{"compound": "GaAlNAs", "space_group": "#156", "method": "r²SCAN", "D(E) averaged from about 0.2 eV below to about 0.2 eV above EF [states/eV per atom]": 0.121}
{"compound": "rhombohedral Al4C3", "space_group": "R-3m", "system": "neutral Al vacancy (site 2 of 2), 28-atom cell", "method": "GGA-PBE", "remark": "doubtful", "net spin magnetic moment per cell [μB]": 0.000, "largest on-site spin moment [μB]": 0.000}
{"compound": "ilmenite CdSnO₃", "space_group": "#148", "system": "(112̄0) slab, 5.5 Å film", "method": "r²SCAN+D3(BJ)", "ionization energy [eV]": 6.87}
{"compound": "α-PbO2-type GeO₂", "experiment": "GeO2 (phase not stated): formation enthalpy = -580 kJ/mol (298 K)", "method": "MACE-MPA-0+D3(BJ) (machine-learned potential)", "ΔHf [eV per atom]": -1.86}